Calculated properties

According to CCSD(T)//ωB97X-D3(BJ), the oxidative addition reaction Ir(CH<sub>2</sub>CHCH<sub>2</sub>)(CO)<sub>2</sub> + CH<sub>4</sub> → IrH(CH<sub>2</sub>CHCH<sub>2</sub>)(CH<sub>3</sub>)(CO)<sub>2</sub> in the gas phase (remark: the same calculation in ωB97M-V missed its lab check on transition metals' reaction enthalpies) has a heat of reaction ΔH at 298 K of 38.6 kJ/mol.